PBE+U run on cubic gadolinium pyrogermanate finished: net moment = 0.00 μB per atom
DFT-PBEsol run on ReO3-type aluminium fluoride finished: static permittivity = 4.7 [observed: AlF3 (R-3c): static permittivity = 6]
PET-OMat-S (machine-learned potential) run on Co3Sn2 (R-3m) finished: volume = 15.5 Å³ per atom
r2SCAN+rVV10 run on AuP2SbSe6 (C2), same cell size and shape as AgP2SbSe6 finished: mean electron mass = 0.78 electron masses
DFT-PBE run on GaInAsBi (R3m), same cell size and shape as GaInAsSb finished: lowest optical phonon at the zone centre (negative if imaginary) = 31.05 cm⁻¹
rev-vdW-DF2 run on ordered SnSe0.5S0.5 (Pmc2_1) finished: energy of formation = -0.53 eV per atom
PET-OMat-S+D3(BJ) (machine-learned potential) run on ordered In0.8Ga0.2P (Cm), -3% isotropic strain within the (010) plane finished: volume = 23.5 Å³ per atom
PBE+D3(BJ) run on delafossite silver aluminate (R-3m) finished: mean electron mass = 0.27 electron masses
PW91 run on HfZr2TiO8 (C222), +1.2% biaxial strain in the (001) plane finished: theoretical smallest direct gap = 2.950 eV
DFT-PBEsol run on Sr2CrGeO6 (Fm-3m) finished: energy of formation = -2.42 eV per atom
DFT-PBEsol run on hcp scandium, at 3 gigapascals finished: lattice constant a = 3.227 Å, lattice constant c = 4.994 Å, density = 3.315 g/cm³, mean distance to the nearest neighbour = 3.116 Å, shortest distance from Sc to its first shell of neighbours = 3.116 Å, longest distance from Sc to its first shell of neighbours = 3.227 Å [observed: Sc (hcp, P63/mmc) at ambient pressure: a = 3.308, c = 5.265 Å (293 K); Sc (α, P63/mmc) at ambient pressure: density = 3 g/cm³ (300 K)]
rev-vdW-DF2 run on HfMoPb2S4 (P-6m2), +3% axial strain in the [1-100] direction finished: lattice constant a = 3.453 Å, lattice constant c = 18.01 Å, density = 7.428 g/cm³, mean distance to the nearest neighbour = 2.569 Å, shortest distance from Hf to its first shell of neighbours = 2.534 Å, longest distance from Hf to its first shell of neighbours = 2.550 Å